Calculated properties

Cu4RhSc (space group F-43m) was studied in PET-OMAD-S (machine-learned potential), where its lowest optical phonon at the zone centre (negative if imaginary) equals 98.71 cm⁻¹.
Cs2F6NaZn (space group Fm-3m) (at 16 GPa) was studied in SevenNet-l3i5 (machine-learned potential), where its lowest optical phonon at the zone centre (negative if imaginary) equals 91.90 cm⁻¹.